r²SCAN on r²SCAN+rVV10 geometries run on amorphous HfSiO4, reaction Hf-O + NH3 → Hf-NH2 + H-O of one molecule with one Hf-O bond, lowest found in a search over such bonds (remark: the same calculation in r2SCAN+rVV10 missed its lab check on reaction energies; a learned potential made the glass; the search is unsure in glasses with a metal; the attacked bond doesn't fully break) finished: energy change on reaction, starting from the free gas and the gas-free glass (negative when favoured) = -0.80 eV
DD-r²SCAN run on alpha-quartz SiO2 (space group P3221), Au on Si's site, net spin 2 μB at charge +1 and 1 μB at charge 0 (remark: such barriers missed their lab check, and real ones can be far lower) finished: Marcus barrier height for hole trapping at the defect with charge 0 = 0.21 eV
PW6B95-D3(BJ)//ωB97X-D3(BJ) run on the gas-phase protolysis TiBr4 + HCl → TiBr3Cl + HBr (remark: the same calculation in ωB97M-V missed its lab check on transition metals' reaction enthalpies) finished: enthalpy change from reactants to products at 298 K = 1.7 kJ/mol
optB88-vdW//rev-vdW-DF2 run on the reaction MoO2(C2H5)I* → MoO2I* + C2H5* on Mo(110) (remark: the same calculation in rev-vdW-DF2 missed its lab check) finished: intrinsic activation energy of the surface step, from the adsorbed reactant = 0.42 eV
RPBE on rescaled r²SCAN geometries run on AlRh (space group #221), N trapped at a vacancy of Rh, N adjacent to 4 Al and 1 Rh (remark: not checked against measurements) finished: interstitial N–vacancy binding energy without zero-point correction (positive = attractive) = 2.15 eV, energy released when the vacancy captures an interstitial N atom (positive if exothermic, with r²SCAN zero-point correction) = 2.15 eV
HISS + transition-state theory with r²SCAN prefactors run on missing oxygen atom in the amorphous Ga2O3 network, number of atoms: 180, sample index: 2 (remark: a learned potential made the glass; not checked against measurements) finished: diffusion activation energy of the defect (charge state +2, 100–400 °C) = 1.81 eV, base-10 logarithm of the diffusivity prefactor D0 in cm²/s in the +2 charge state, 100–400 °C = -2.1
HSE06-D3(BJ)//r²SCAN+rVV10 run on fluorinated α-Al2O3 (0001) surface with an F coverage of 10.2 nm⁻², reaction AlI2* + F* + SiI4(g) → AlI3* + SiFI3(g) at a top Al atom (originally bonded to 3 F and 3 O), reconstructed surface, 1.37 nm² cell (remark: not checked against measurements; a state may be metastable; the starting site has a lower form; the surface has many rebuilt forms, and lower ones may exist) finished: reaction energy for uptake of the ligand = 0.79 eV
r²SCAN+rVV10 run on free-standing slab model of the anatase (I41/amd) TiO2 (100) surface containing 4 cation layers, zero adsorbate coverage (remark: not checked against measurements) finished: distance between cation planes 1 and 2, counting inward from the surface (average of top and bottom faces) = 1.481 Å, distance between cation planes 2 and 3, counting inward from the surface (average of top and bottom faces) = 2.293 Å
ωB97M-V//PBE0-D3(BJ) run on gas-phase reaction AlMe2(NHMe) → AlMe2 + NHMe (remark: not checked against measurements) finished: bond dissociation energy at 298 K (as an enthalpy) = 431.7 kJ/mol, Gibbs free energy of reaction at 298 K and 1 bar = 382 kJ/mol, Gibbs free energy of reaction at 500 K and 1 bar = 347 kJ/mol, Gibbs free energy of reaction at 700 K and 1 bar = 313 kJ/mol
scalar-relativistic r²SCAN run on neutral S atom interacting with a neutral Sc atom in vacuum, lowest electronic state identified finished: highest occupied molecular orbital energy at a separation of 1 Å = -2.67 eV, highest occupied molecular orbital energy at a separation of 1.1 Å = -2.95 eV, highest occupied molecular orbital energy at a separation of 1.2 Å = -2.95 eV, highest occupied molecular orbital energy at a separation of 1.3 Å = -3.40 eV, highest occupied molecular orbital energy at a separation of 1.4 Å = -3.59 eV, highest occupied molecular orbital energy at a separation of 1.5 Å = -3.65 eV
GGA-PBEsol run on monoclinic (P21/c) ZrO2 with Cr on 6.25% of the cation sites and compensating vacancies on 1.56% of the O sites, stress-free, one quasi-random Zr30Cr2O63 cell (remark: not checked against measurements) finished: short lattice constant of the pseudocubic cell = 5.123 Å, length of the middle pseudocubic axis = 5.175 Å, maximum pseudocubic lattice parameter = 5.306 Å
GGA-PBEsol run on wurtzite InN, magnesium at the indium position (MgIn), charge state -1 (remark: the host's gap nearly or wholly closes in this functional) finished: minimum principal value of the onsite force-constant tensor Φii of the magnesium atom = 9.4 eV/Å², on-site force constant of Mg along the intermediate principal axis = 9.9 eV/Å², Mg self-force constant along the stiffest principal axis = 9.9 eV/Å²
r²SCAN on r²SCAN+rVV10 geometries run on bare Si0.5Ge0.5(100), with buckled dimers (p(2×2)), C atom (in C4H10Al; bonded to 2 H, C and Al; one of 2 alike) of reacted AlEt3 (split into C4H10Al (on Ge) and C2H5 (on Si)), coverage 0.82 per nm² (remark: one random arrangement of the alloy; other products may be lower) finished: initial-state Bader charge of C (no core hole) = -0.70 e, net Bader charge of the core-ionized carbon atom, core-hole charge included = -1.37 e, number of electrons gained by the adsorbate on core-hole formation from Bader analysis, which overestimates the charge transfer = 0.22
LAK on r²SCAN geometries run on InGaZnO4 with an amorphous structure, O atom (bonded to 1 In, 2 Ga and 1 Zn at 1.86 to 2.37 Å), sample 4, generated by quenching, no defect introduced (remark: such values missed their lab check; a learned potential made the glass; the sign means little, as η is near 1) finished: oxygen-17 quadrupolar coupling C_Q = 2.81 MHz
DFT-LDA run on polar orthorhombic (Pca21) Hf0.5Zr0.5O2 with Ga on 6.25% of the cation sites and compensating vacancies on 1.56% of the O sites, stress-free, one quasi-random Hf15Zr15Ga2O63 cell (remark: not checked against measurements) finished: average ion-clamped dielectric constant ε∞ = 5.26
RPBE ΔSCF on r²SCAN+rVV10 geometries run on (111)-oriented CoSi2 with a bare surface ending in the atomic planes Si, Co, Si, C atom (bonded to 3 H and Al; one of 2 alike) of intact adsorbed AlMe2(OiPr), coverage = 0.91/nm2 (remark: its lab check passed, but had no case like this; at best metastable, as a reacted form is lower) finished: C 1s core-electron binding energy (CEBE) from EF on a scale anchored to one measured line = 282.77 eV
r2SCAN meta-GGA run on Al3Ti (space group #139), dissolved Pd, rich conditions defined by equilibrium with the elemental solids or by vacancy formation energies falling to zero, other intermetallic or compound phases disregarded (remark: this method missed its lab check; this route is in doubt) finished: Q (V_Al mechanism, equilibrium, Ti-rich, from the most stable site) = 3.04 eV, Q (V_Al mechanism, equilibrium, Al-rich, from the most stable site) = 4.79 eV
RPBE//r²SCAN+rVV10 run on Si(001)-(2×1):Cl, reaction H2(g) + Cl* → H* + HCl(g) (exchange with a surface group; the two bonds swap partners) at a surface Si atom, 2.36 nm² simulation cell (remark: not checked against measurements) finished: activation energy with respect to the adsorbed reactant = 2.33 eV, ETS − E(separated reactants) = 2.34 eV, energy barrier of the reverse surface reaction, from adsorbed products = 1.80 eV
r²SCAN+rVV10 run on wurtzite AlN with 12.5% Ca and 12.5% Zr on the cation sublattice, stress-free, Al36Ca6Zr6N48 SQS supercell, one configuration, monodomain (remark: this method missed its lab check) finished: d33 = 13.4 pm/V, d31 = -5.2 pm/V, d15 = -3.2 pm/V, d33,f of a substrate-clamped film along the c axis = 8.35 pm/V
scalar-relativistic r²SCAN run on neutral Ca atom interacting with a neutral Pd atom in vacuum, lowest electronic state identified finished: highest occupied molecular orbital energy at a separation of 1.2 Å = -3.45 eV, highest occupied molecular orbital energy at a separation of 1.3 Å = -3.41 eV, highest occupied molecular orbital energy at a separation of 1.4 Å = -3.45 eV, highest occupied molecular orbital energy at a separation of 1.5 Å = -3.52 eV, highest occupied molecular orbital energy at a separation of 1.6 Å = -3.62 eV, highest occupied molecular orbital energy at a separation of 1.8 Å = -3.81 eV
HSE06 on r²SCAN geometries run on amorphous In-Ga-Zn oxide (In:Ga:Zn = 1:1:2), In atom (bonded to 6 O; 3.91 Å from the defect) at interstitial H (charge -1; as H on metal; nearest metals Zn at 1.6 Å, Zn at 1.9 Å, Zn at 2.6 Å, Ga at 2.8 Å and Zn at 3.2 Å) (remark: such values missed their lab check, which had only other elements; a learned potential made the glass; usually not the lowest form at this charge) finished: C_Q(¹¹⁵In) = -312 MHz
HSE06 at r²SCAN's lattice run on wurtzite GaN (space group P63mc), F on N's site next to a vacancy of Ga, charge -1, Cs symmetry, atom: the defect's F, with 3 Ga as neighbours finished: Einstein wavenumber ν̃_E in the stiffest direction with the remaining atoms held fixed (supercell of 72 sites, one k-point) = 298 cm⁻¹
r²SCAN+rVV10 run on PCl3 adsorbed on bare RuAl(110), coverage 1.00 per nm², intact (remark: this method missed its lab check; at best metastable, as a reacted form is lower in r2SCAN+rVV10) finished: adsorption energy E_ads (negative = exothermic) = -2.70 eV
ωB97X-D3(BJ) run on gaseous Mo(C2H4)(CO)2⁻, doublet, anion of: dicarbonyl(ethylene)molybdenum finished: net Hirshfeld charge on the Mo atom = 0.26 e, ethylene ligand charge (Hirshfeld) = -0.49 e, Hirshfeld q_min(CO ligand) = -0.42 e, Hirshfeld charge of the most positive CO ligand = -0.34 e, Hirshfeld Nα − Nβ for the Mo atom = 0.67, Hirshfeld spin population on the ethylene ligand = 0.07